[DFT-PBE] Al3PAs2 (I-4m2): unit-cell parameter a = 4.001 Å, c-axis lattice parameter = 16.95 Å, mass per unit volume = 3.205 g/cm^3, average nearest-neighbor distance = 2.439 Å, shortest P–X distance (X in the first shell) = 2.409 Å, longest P bond length in the first coordination shell = 2.409 Å
[PET-OMat-S (machine-learned potential)] PtRu3GeSi3 (Pm): Hill shear modulus = 91.88 GPa, polycrystalline Young's modulus (Hill) = 238.4 GPa
[DFT-PBE] S (P3_121): bulk modulus B = 6 GPa; vs measured: S (orthorhombic, Fddd): bulk modulus 7.7 GPa
[PBE0@PBE] indium selenide InSe, 2D slab: EA = 4.0 eV
[DFT-r2SCAN] ordered InP0.5As0.5 (P-4m2), +2.25% (001) biaxial strain (remark: without LO-TO splitting): highest Γ-point phonon frequency = 290 1/cm
[DFT-PBE] Cd2BeS2Se (P3m1) (remark: without LO-TO splitting): highest Γ-point phonon frequency = 589 1/cm
[optB88-vdW] B2AsSb (R3m), [0001] axis strained uniaxially by -1%: atomic volume = 16 Å^3/atom
[DFT-HSE06] WZrSe3Te (P3m1): calculated bandgap = 0.0 eV
[BLYP] strontium niobium carbide SrNb2C2 (P2/m), -1% (010) biaxial strain: N(E) within ~0.2 eV of EF = 0.483 states/eV per atom, E_strain = 2.974 meV per atom, mean in-plane stress σ∥ (positive = tensile) = -2.687 GPa
[PET-MAD-S 1.6 (machine-learned potential)] strontium magnesium sulfide SrMgS2 (R-3m), [11-20] axis strained uniaxially by -1%: E_strain = 0.663 meV per atom, stress along the uniaxial loading direction (positive for tension) = -0.915 GPa
[MACE-MPA-0 (machine-learned potential)] lutetium indium nitride LuInN2 (P4/mmm) (remark: without LO-TO splitting): highest Γ-point phonon frequency = 466 1/cm
[DFT-PBE] BP (P-6m2): N(E) within ~0.2 eV of EF = 0.298 states/eV per atom, average electron speed at the Fermi level = 15.14 10⁵ m/s